Task: estimate the r2SCAN+rVV10 on rescaled r2SCAN geometries result for the bound H–vacancy pair, with the vacancy on the N site, in tetragonal Nb$_{4}$N$_{3}$ (I4/mmm) (most stable of the nonequivalent N vacancy sites, H neighboring 6 Nb) (remark: not checked against measurements; a site further from the vacancy may bind it more).
Answer: binding energy of interstitial H to the vacancy (positive if they attract, without zero-point energy) 0.03 eV and binding energy of interstitial H to the vacancy (positive if they attract, with zero-point energy from r2SCAN) 0.01 eV